Simulation summary

When MoGe5N8 (space group Pmma) (close pair) is calculated with PBEsol+DMFT, the largest lasting moment of a d shell in the paramagnet is 0.835 μB and the largest instantaneous moment of a d shell is 1.856 μB. When a neutral vacant Se site (Va_Se) (site 3 of 3) in Mo3WSe3Te5 (space group No. 1) (simulation box of 24 atoms) is calculated with PBEsol+DMFT, the largest lasting moment of a d shell in the paramagnet is 0.066 μB and the largest instantaneous moment of a d shell is 1.804 μB. When a substitutional As impurity at the Cr site (As_Cr) in rock-salt CrN (substitution level 1/16) is calculated with PBEsol+DMFT (remark: not the ground state), the largest lasting moment of a d shell in the paramagnet is 2.877 μB and the largest instantaneous moment of a d shell is 3.105 μB. When the (001) surface of ZrVSb (space group I4/mmm) (14.3 Å film) is calculated with PBEsol+DMFT, the largest lasting moment of a d shell in the paramagnet is 0.380 μB, the largest instantaneous moment of a d shell is 1.879 μB and the mass enhancement of the quasiparticles is 1.317. We ran PBEsol+DMFT on a substitutional Pd impurity at the Ni site (Pd_Ni) in hexagonal perovskite NiBaO3 (substitution level 1/6) and found that its largest lasting moment of a d shell in the paramagnet is 0.048 μB and its largest instantaneous moment of a d shell is 1.183 μB. When Ni5PdCo (space group No. 160) is calculated with PBEsol+DMFT, the largest lasting moment of a d shell in the paramagnet is 1.138 μB, the largest instantaneous moment of a d shell is 1.730 μB and the mass enhancement of the quasiparticles is 2.484. We ran PBEsol+DMFT on hexagonal TiZnO3 and found that its largest lasting moment of a d shell in the paramagnet is 0.000 μB and its largest instantaneous moment of a d shell is 1.171 μB. When a substitutional Sb impurity at the Ge site (Sb_Ge) in L12 Fe3Ge (substitution level 1/8) is calculated with PBEsol+DMFT, the largest lasting moment of a d shell in the paramagnet is 1.810 μB and the largest instantaneous moment of a d shell is 2.339 μB. When Ni4Co3 (space group No. 139) is calculated with PBEsol+DMFT, the largest lasting moment of a d shell in the paramagnet is 1.109 μB and the largest instantaneous moment of a d shell is 1.687 μB. When a substitutional Nb impurity at the Ta site (Nb_Ta) in AlIrTcTa (space group No. 216) (doped with 25% niobium) is calculated with PBEsol+DMFT, the largest lasting moment of a d shell in the paramagnet is 0.000 μB and the largest instantaneous moment of a d shell is 1.640 μB. We ran PBEsol+DMFT on IrMnZrGe (space group No. 216) and found that its largest lasting moment of a d shell in the paramagnet is 0.251 μB and its largest instantaneous moment of a d shell is 1.841 μB. When a neutral Cr-on-Mn antisite (site 1 of 2) in Mn2CrGeS6 (space group R3) (30-atom cell) is calculated with PBEsol+DMFT, the largest lasting moment of a d shell in the paramagnet is 2.923 μB and the largest instantaneous moment of a d shell is 3.202 μB.